Calculated properties

## Co2PtPd (Cmmm, orthorhombic), uniaxially strained by +1% along [001]
EAM (force field) results
uniaxial stress σ (positive in tension): 1.655 GPa

## SiO2 (P6222, hexagonal), +1.5% axial strain along [1-100] at fixed cross-section
DFT (r2SCAN) results
uniaxial stress σ (positive in tension): 3.182 GPa

## Ni3Cu2Al5 (P4/mmm), +1.5% uniaxial strain along [110]
DFT-PBE results
uniaxial stress σ (positive in tension): 2.426 GPa

## In2Ga2Sb3P (R3m), +1.5% uniaxial strain along [11-20]
r²SCAN+D4 results
uniaxial stress σ (positive in tension): 1.030 GPa

## Ni2Si (Pnma), +1% uniaxial strain along [001]
DFT-PBEsol results
remark: doubtful
uniaxial stress σ (positive in tension): 2.369 GPa

## Sn2GeTe3 (P-3m1, trigonal), uniaxially strained by -1% along [0001]
DFT-PBEsol results
uniaxial stress σ (positive in tension): -0.399 GPa

## RuCuAl4 (P21/m, monoclinic), uniaxially strained by -1.5% along [001]
DFT-PBEsol results
remark: doubtful
uniaxial stress σ (positive in tension): -1.842 GPa

## Co3Pt2Pd (P4/mmm, tetragonal), uniaxially strained by +1.6% along [110]
SevenNet-l3i5 (machine-learned potential) results
uniaxial stress σ (positive in tension): 1.992 GPa

## Cs4SnPI3 (P-6m2, hexagonal), uniaxially strained by +0.5% along [0001]
DFT-PBE results
uniaxial stress σ (positive in tension): 0.230 GPa

## Sn4GeSi7 (Cm, monoclinic), uniaxially strained by +1% along [010]
GFN1-xTB (tight binding) results
uniaxial stress σ (positive in tension): 0.592 GPa

## BaSrHfTiO6 (Cm, monoclinic), uniaxially strained by -2% along [001]
DFT-PBE results
uniaxial stress σ (positive in tension): -5.016 GPa

## Ba3ZrTi2O9 (Amm2, orthorhombic), -3% axial strain along [100] at fixed cross-section
DFT-PBE results
uniaxial stress σ (positive in tension): -8.647 GPa